Compound; Symmetry; Case; Functional; Remark; Result
BaCs4I5; R-3m; -; DFT (r2SCAN); -; "density ρ 3.97 g/cm3; decomposition energy ΔEd (compound minus competing phases) 49 meV per atom; cohesive energy Ec 2.80 eV/atom; N(EF) 0.30 per eV per atom"
Al3ScN4; Cm; -; DFT (r2SCAN); -; lattice thermal conductivity along the most conductive direction at 300 K (BTE, r2SCAN) 107.47 W m-1 K-1
rock salt GaTe; -; -; r2SCAN+rVV10; -; net magnetization 0.0 μB/atom
Al2MgGeN4; Pmn21; -; DFT (r2SCAN); -; "density ρ 3.89 g/cm3; decomposition energy ΔEd (compound minus competing phases) 5 meV per atom; cohesive energy Ec 5.17 eV/atom"
MgN6; Fddd; -; r2SCAN with independent particles and HSE06's gap, where absorption reaches 1 per μm; by direct transitions alone, 0.11 eV above the indirect gap; photon energy at α = 1 × 10⁴ cm⁻¹ 5.77 eV
TaGe; P213; -; isotropic Eliashberg theory in r2SCAN; -; isotropic Eliashberg Tc (r2SCAN) 0.0 K
Hf3Pb4TeO13; R3m; -; hybrid DFT (HSE06); -; theoretical VBM–CBM gap 2.5 eV
Ca3TeSe2; Immm; -; an optimally tuned hybrid (PBE-based); -; "tuned short-range exact-exchange mixing parameter 40.0 %; spatial spread of the Wannier orbital on which the hybrid functional is tuned 2.91 Å²"
CuZn2AlTe4; I-42m; -; DFT (r2SCAN); -; theoretical VBM–CBM gap 1.6 eV
In2ZnAg6; P42/mnm; (100) slab; DFT (r2SCAN); -; surface energy γ 0.9 J/m²
CdS; P6222; -; Boltzmann transport at a constant relaxation time (r2SCAN's bands fitted to HSE06's, with spin-orbit coupling); -; "n-type power factor anisotropy at 600 K (best-axis peak over worst-axis value at the same doping) 1.0; p-type power factor anisotropy at 600 K (best-axis peak over worst-axis value at the same doping) 5.2; p-type Fermi surface complexity factor Nv*K* (10²¹ cm⁻³, 600 K) 1.3"
rock-salt ThN; Fm-3m; (100) surface; DFT (r2SCAN); -; surface energy γ 1.2 J/m²
VCrMgO4; Imma; -; Boltzmann equation in the hybrid HSE06; -; "ratio of coherences' conductivity κC to total lattice thermal conductivity at 300 K (Boltzmann equation, HSE06) 1.65 %; average fractional linewidth Γ/ω at T = 300 K from the HSE06 phonon BTE 0.84 %"
Ti2ScN3; C2/m; spin-orbit: if heavy; DFT (r2SCAN); -; "lowest principal value of ρe-ph at 300 K from r2SCAN with any correction for spin-orbit interaction 20.05 μΩ·cm; maximum-to-minimum directional resistivity ratio from r2SCAN with any spin-orbit coupling correction 1.36; electrical resistivity due to phonon scattering at 77 K in the Ziman approximation, using r2SCAN with any correction for spin-orbit interaction 1.76 μΩ·cm; (1/ρ)(dρ/dT) of the phonon-limited resistivity at 300 K in r2SCAN with any SOC correction 0.452 % per K; τ_Drude (300 K, r2SCAN, SOC-corrected where applicable) 7.1 fs; Drude plasma energy at the r2SCAN level, with any correction for the spin-orbit interaction 5.43 eV"
BaZnOSe; Cmcm; -; hybrid DFT (HSE06); -; theoretical VBM–CBM gap 3.0 eV
BiScO3; C2/c; -; derived from AMSET without the carriers' screening of phonons (r2SCAN's bands fitted to HSE06's, with spin-orbit coupling), and from the phonons' Boltzmann equation (r2SCAN+rVV10); -; ZT at optimal n-type doping (T = 300 K, calculated κL) 0.0153
Mg2BaO3; Immm; -; DFT (r2SCAN); -; K0 117 GPa
V4SnO12; C2; (100) slab; r2SCAN+rVV10; -; surface energy γ 0.7 J/m²
Sn3RbAs3; Pnma; temperature: 900, bands: hse06, carriers: holes, doping: 19; AMSET without the carriers' screening of phonons (r2SCAN's bands fitted to HSE06's, with spin-orbit coupling); -; "Seebeck coefficient calculated with AMSET at 900 K and a hole concentration of 10¹⁹ cm⁻³ 426 μV K⁻¹; peak thermoelectric power factor (PF) for holes calculated with AMSET at 900 K 8.9 μW/(cm K²); peak thermoelectric power factor (PF) for holes along the most favorable axis calculated with AMSET at 900 K 22.8 μW/(cm K²); p-type power factor anisotropy at 900 K (AMSET, best-axis peak over worst-axis value at the same doping) 11.3; p-type zT_max at 900 K for an assumed κ_lat 0.59"
V4Sr4O11; C2; (20-3) slab; DFT (r2SCAN); -; surface energy γ 1.2 J/m²
InHf2C MAX phase; P63/mmc; -; DFT (r2SCAN); -; "intraband plasma energy at the r2SCAN level 4.19 eV; 300 K resistivity of 8-nm-wide square nanowires calculated with the r²SCAN functional 18.8 μΩ·cm; phonon contribution to the electrical resistivity at 77 K (Ziman formula) 1.91 μΩ·cm; Drude relaxation time at 300 K (r2SCAN) 22.3 fs; r2SCAN relative temperature coefficient of the electron-phonon resistivity, d(ln ρ)/dT, at 300 K 0.385 % per K; resistivity ratio of the least conductive to the most conductive direction at the r2SCAN level 4.99"
Ba3CaO4; R-3c; -; DFT (r2SCAN); -; K0 68 GPa
NiZrSi; Pnma; -; DFT (r2SCAN); -; formation energy from the elements -0.9 eV/atom
orthorhombic WF6; -; (011) slab; r2SCAN+rVV10; -; surface energy γ 0.1 J/m²
PtCa2Ge3; P6/mmm; -; DFT (r2SCAN); -; net magnetization 0.0 μB/atom
BeSiBiP; Cc; -; DFT (r2SCAN); -; formation energy from the elements 0.0 eV/atom
GaScSr2O5; Ima2; -; DFT (r2SCAN); -; "density ρ 4.82 g/cm3; decomposition energy ΔEd (compound minus competing phases) -29 meV per atom; cohesive energy Ec 5.82 eV/atom"
Ca3SbBO3; P63/mmc; -; DFT (r2SCAN); -; cell volume per atom 18 A^3/atom
GaCo3Fe2; P-3m1; -; DFT (r2SCAN); -; "shear modulus of elasticity 112 GPa; E 286 GPa"
CrP2O7; P21; -; r2SCAN+U; -; "phonon mean free path at 50% cumulative lattice thermal conductivity at 300 K (BTE, r2SCAN+U) 15.5 nm; four-phonon contribution to the total scattering rate of heat-carrying phonons at 300 K (BTE, r2SCAN+U) 20.6 %; r2SCAN+U lattice thermal conductivity at 300 K for a grain size of 50 nm, normalized to the bulk value 69.6 %"
CuGe2As3; Cc; -; vdW-DF-cx; -; net magnetization 0.0 μB/atom
Ho6ErS8; Fm-3m; -; DFT (PBEsol); -; "density ρ 7.44 g/cm3; decomposition energy ΔEd (compound minus competing phases) -2 meV per atom; N(EF) 0.30 per eV per atom"